First-principles data

[r2SCAN with HSE06 band edges] Cu2O (Pn-3m), interstitial Ru, with the pure elements as reservoirs (remark: a lower state may be missing; the guest may have taken a host atom's site; not checked against measurements): formation energy with Fermi level in mid gap = 3.51 eV, most stable charge with Fermi level in mid gap = 1 e
[PBE0-D3(BJ)/SMD//B3LYP-D4 with no outer waters] aqueous conversion of [MnF(H2O)5]⁺ (octahedral, sextet) to [MnF(H2O)4]⁺ (trigonal bipyramidal, sextet), H₂O(l) used to balance the equation (remark: not checked against measurements): standard Gibbs energy change at 25 °C = 6.0 kJ/mol
[r2SCAN+rVV10] freestanding (111)-oriented film of cubic ZrO2 (P-43m, 5 cation layers thick), NH substituted for O on both faces, 2 per face per 45 Å² cell (remark: not checked against measurements; the film left that phase as it relaxed, and what it became depends on the search): excess energy per surface area (mean of both faces, relative to the crystal and free NH3 and H2O at 0 K) = 2.075 J/m², energy relative to the bulk monoclinic (P21/c) phase and free NH3 and H2O at 0 K = 672.9 meV per cation
[HSE06 on r2SCAN geometries] amorphous Ga-Zn oxide (Ga:Zn = 1:1), Ga atom (bonded to 4 O; 2.97 Å from the defect) at an O vacancy holding one H (charge +1; as H on metal; the missing O was bonded to 2 Ga and 2 Zn; nearest metals Zn at 1.8 Å, Zn at 2.0 Å, Ga at 2.5 Å, Zn at 3.0 Å and Ga at 3.0 Å) (remark: such values missed their lab check; a learned potential made the glass): quadrupole coupling C_Q of ⁷¹Ga = 29.4 MHz
[PBEsol ΔSCF on r2SCAN+rVV10 geometries] clean (111) surface of iridium, surface Ir atom (bonded to 9 Ir, and to N of the adsorbate; 0.1 Å above the adsorbate-free surface's top heavy atom; one of 3 alike) beside adsorbed atomic N, surface coverage 0.98 nm⁻²: core-level Ir 4f7/2 binding energy (from the Fermi level, calibrated to one measured line) = 60.75 eV, core-level Ir 4f7/2 binding-energy shift (relative to the substrate's own line) = -0.06 eV
[transition-state theory on r2SCAN+rVV10] amorphous HfO2 with 6.7 OH per nm², (cyclopentadienyl)tris(dimethylamido)hafnium adsorbed on a full inhibitor layer of methanesulfonic acid (bound by MeSO3H + OH* → CH3SO3* + H2O; 4.2 per nm²), less one molecule per cell,, 1.19 nm² cell, gas at 10 Pa (remark: not checked against measurements; one patch of a glass that a learned potential made; the reference layer relaxed to a lower form; with estimated vibrations): log10 of the equilibrium fractional coverage by the intact molecule, ignoring reactions (250 °C) = -7.2
[ωB97X-V] the transition state of the gas-phase addition MoOF4 + CH3OH → Mo(CH3O)(OH)F4, singlet path: magnitude of the imaginary frequency = 1383 cm-1, total Hirshfeld charge on the first reactant's atoms = -0.09 e
[LC-ωPBE-D3(BJ)/SMD//B3LYP-D4] hydrolytic cleavage of Si–H by liquid water in the SiH(GeH3)F–H cluster representing SiGe, associative route in pure H₂O, 3 explicit waters in addition to the reactants (remark: this method missed its lab check): Gibbs energy barrier at 25 °C (largest rise from the reactants or any minimum reached first) = 74.3 kJ/mol, log10 of the Eyring rate per bond in s⁻¹ (25 °C, in pure water) = -0.2
[r2SCAN + defect scattering theory] Rh (Fm-3m), F on Rh's site: residual resistivity in the dilute limit = 3.73 μΩ cm per at.%
[r2SCAN+rVV10] BuOH adsorbed on bare monoclinic WO3(001), coverage 0.92 × 10¹⁴ cm⁻², molecular state: deformation energy of the surface = 0.28 eV, deformation energy of the adsorbate = 0.06 eV, interaction energy of the deformed adsorbate and surface = -1.89 eV, nonlocal dispersion term of the adsorption energy = -0.40 eV
[ωB97M-V//ωB97X-D3(BJ)] Ir(SiH3)(CO)3⁻ + CO channel of dissociative attachment to Ir(SiH3)(CO)4 in the gas phase (remark: not checked against measurements): thermochemical threshold energy at 0 K = -0.77 eV
[rev-vdW-DF2] the reaction Cu(dmap)2* → Cu(dmap)* + dmap* on Al-terminated θ-CuAl2(001) precovered with 15.9 Al per nm², 1.83 nm² cell, dmap: 1-dimethylamino-2-propoxide (remark: this method missed its lab check on clean surfaces' barriers; the surface itself rearranges): energy of the transition state relative to the gas-phase reactant = -4.28 eV, energy of the transition state less that on the clean surface, both relative to the gas = 0.25 eV
[optB88-vdW//rev-vdW-DF2] the reaction SiFI* → SiF* + I* on Ru/Si-terminated CsCl-type RuSi(110) (remark: not checked against measurements): reaction energy (each species adsorbed separately) = -0.26 eV
[B2GP-PLYP-D3(BJ)//ωB97X-D3(BJ)] gaseous CoOBr2, name: dibromooxocobalt: electronic energy of the sextet relative to the quartet = 0.05 eV
[LAK on r2SCAN+rVV10 geometries] phosphorus-doped 2H-MoSe2 (P63/mmc) at a doping level of 6.7×10²⁰ atoms/cm³ (2.08% Se-site substitution), neutral dopants periodically arranged in the layered bulk, cell fixed to the undoped r2SCAN+rVV10 one, spin-orbit interaction omitted (remark: the same calculation in HSE06 missed its lab check; the sampled k-points may miss some valleys): optical effective mass (undoped host with as many holes in jellium) = 0.993 m_e, unscreened plasma energy (undoped host with as many holes in jellium) = 0.967 eV
[LDA on r2SCAN geometries] Al3Sc (Pm-3m), APB on (001), R = 1/2[110] (remark: the same calculation in r2SCAN missed its lab check): fault energy = 376 mJ/m²
[PBEsol + transition-state theory with r2SCAN vibrations] NbSi2 (P6222), exactly stoichiometric (remark: the same calculation in r2SCAN missed its lab check on diffusion in compounds; a lower path may exist): Arrhenius activation energy at 300 °C of the net-transport (not tracer) diffusivity of whole formula units (in the basal plane) = 6.55 eV, log10 of the net-transport (not tracer) diffusivity of whole formula units in cm²/s at 100 °C (in the basal plane) = -88.0, log10 of the net-transport (not tracer) diffusivity of whole formula units in cm²/s at 300 °C (in the basal plane) = -57.0, log10 of the net-transport (not tracer) diffusivity of whole formula units in cm²/s at 400 °C (in the basal plane) = -48.5
[r²SCAN] Ta-doped InGaZnO4 (R3m, 6.25% of In sites, 7.7×10²⁰ cm⁻³), crystalline, separate Ga and Zn layers, periodic dopants (q = 0), undoped r2SCAN cell, w/o SOC (remark: not checked against measurements): band velocity relative to the undoped band's (corrected for the array's band folding, at the Fermi surface) = 0.94, spectral weight kept by the unfolded band (at the Fermi surface) = 91 %, share of the band on Ta (at the Fermi surface) = 4.6 %, share of the band on the replaced atom before doping (at the Fermi surface) = 1.6 %
[ωB97M-V//ωB97X-D3(BJ)] gas-phase fragmentation of the SiF3(OSiH3)⁻ anion to F⁻ and neutral SiF2(OSiH3) (remark: not checked against measurements; the ion is at best metastable): dissociation energy at 0 K = 3.19 eV
[optB86b-vdW on r2SCAN geometries] TaSi2 (P6222), substitutional Co on the Ta site (Co_Ta) (remark: not checked against measurements): solution energy (against bulk Co and bulk Ta) = 1.90 eV
[transition-state theory on CCSD(T)//PBE0-D3(BJ) with Lindemann falloff] the gas-phase reaction SiI3N(CH3)2 → CH3NCH2 + SiHI3 (remark: the same calculation in ωB97M-V missed its lab check on main-group rates): log10 of the rate constant in s⁻¹ (300 °C, in 100 Pa of N2) = -14.1
[ωB97M-V/C-PCM//B3LYP-D4] reaction of the HF2⁻ anion with Hf(OH)3–OHf(OH)3 (model compound for HfO2) that cleaves the Hf–O linkage in water, 1 further explicit water, etchant at 1 mol/L, a path on which the metal first binds the new group (remark: this method missed its lab check; includes the metal's uptake of water; the metal may hold too few waters; with so few waters the separated reactants lie too high, so the etchant seems too reactive; forms with a further bridge, which can be much lower, were left out): Gibbs energy of the fourth transition state relative to the separated reactants (Hf-O breaks, 25 °C) = -117.1 kJ/mol, Gibbs energy of the product complex relative to the separated reactants (25 °C) = -127.4 kJ/mol
[ωB97M(2)//PBE0-D3(BJ)] the gas-phase reaction Ba(NEt2)2 → BaH(NEt2) + EtN=CHMe (remark: not checked against measurements; the saddle lies below the separated products): activation enthalpy at 298 K (one step) = 87.8 kJ/mol
[ωB97M-V//ωB97X-D3(BJ)] reaction TeO⁺(g) → Te⁺(g) + O(g) (remark: not checked against measurements): dissociation energy at 0 K = 3.23 eV
[HSE06-D3(BJ)//r2SCAN+rVV10 with a CCSD(T) cluster correction] hydroxylated α-quartz SiO2(0001) (9.7 geminal silanols/nm²), etch step (*O)Si(OH)3 + H2O(g) + H2O(g) → *OH + H2O(g) + Si(OH)4(g) (H2O breaking the last Si-O back bond, with a second H2O as the proton's relay; once the site has reacted with 1 H2O), 1.44 nm² slab model (remark: r2SCAN+rVV10 missed its lab check on barriers; a higher saddle may lie on the way): activation barrier (from the adsorbed state) = 2.43 eV, transition-state energy (relative to the separated reactants) = 1.35 eV, reverse barrier (from the adsorbed products) = 2.23 eV
[RPBE] AsH3 adsorbed on the clean NiSi(010) surface, indexed in the Pnma setting with b shortest, coverage 0.89 × 10¹⁴ cm⁻², molecular state (remark: the thin slab distorts; the surface is metastable, as it has a lower form; at best metastable, as a reacted form is lower in r2SCAN+rVV10): shortest bond from adsorbate As to surface Ni = 2.40 Å
[unimolecular rate theory on ωB97M(2)//PBE0-D3(BJ)] gaseous CH3C(CH2)NC(CH3)NCCH2, 10 Pa in 100 Pa of N2 (remark: the same calculation in ωB97M-V missed its lab check on main-group rates; faster routes may be missing): log10 of an upper bound on the total one-step unimolecular decomposition rate in s⁻¹ (100 °C) = -13.4, log10 of an upper bound on the total one-step unimolecular decomposition rate in s⁻¹ (200 °C) = -6.4, log10 of an upper bound on the total one-step unimolecular decomposition rate in s⁻¹ (300 °C) = -1.8, log10 of an upper bound on the total one-step unimolecular decomposition rate in s⁻¹ (400 °C) = 1.4, temperature at which an upper bound on the total one-step unimolecular decomposition rate reaches 0.01 s⁻¹ = 295 °C
[ωB97M-V//ωB97X-D3(BJ)] gas-phase dissociation Rh(thd)(CO) → Rh(thd) + CO, thd: 2,2,6,6-tetramethyl-3,5-heptanedionato (remark: not checked against measurements; far from the other functionals; a ground state's spin is unsure; spin-contaminated): bond dissociation energy at 0 K = 2.03 eV
[ωB97M-V//r2SCAN+rVV10] bare (10-10) face of hexagonal wurtzite ZnO, reaction Zn* + CH3SH(g) → Zn(SCH3)* + H* (on O) at a top Zn atom (originally bonded to 3 O), A = 1.34 nm² per surface cell (remark: not checked against measurements): reaction energy of the ligand's uptake = -2.03 eV
[ωB97M-V//PBE0-D3(BJ)] gas-phase reaction Co(iPr-amd)3 + H2O → Co(OH)(iPr-amd)2 + HiPr-amd, iPr-amd: N,N'-diisopropylacetamidinato (remark: not checked against measurements; a ground state's spin is unsure): reaction enthalpy at 298 K = 69.4 kJ/mol, Gibbs energy of reaction at 298 K and 1 bar = 35 kJ/mol, Gibbs energy of reaction at 500 K and 1 bar = 14 kJ/mol, Gibbs energy of reaction at 700 K and 1 bar = -7 kJ/mol
[r²SCAN] amorphous ternary oxide containing indium and gallium in a mole ratio of 1 to 5, Ga atom (bonded to 4 O; 3.02 Å from the defect) at interstitial H (charge -1; as a hydroxyl; nearest metals Ga at 2.4 Å, Ga at 2.4 Å, In at 2.5 Å, In at 2.6 Å and Ga at 3.0 Å) (remark: not checked against measurements; a learned potential made the glass; metals trap two of the electrons, and in HSE06 such forms are almost never as stable as charge +1; without the cell's charged background, about 0.2 eV higher per unit of positive charge; with the core hole its sign may differ): initial-state Ga 1s binding-energy shift (relative to its element's mean in the defect-free film) = -0.14 eV, initial-state Ga 1s binding-energy shift (relative to the same atom without the defect) = -0.34 eV
[rev-vdW-DF2] F in place of one Ti atom in the top plane of the Si/Ti-terminated C54-TiSi2(131) surface, axes a < b < c, F relaxes off the site (remark: metastable, as the impurity lies lower away from the site): height of F above the clean surface's top atoms = 1.06 Å, displacement of F from the lattice site = 2.06 Å, distance from F to the nearest Si = 1.68 Å, Bader charge of F = -0.87 e, largest displacement of a host atom = 0.32 Å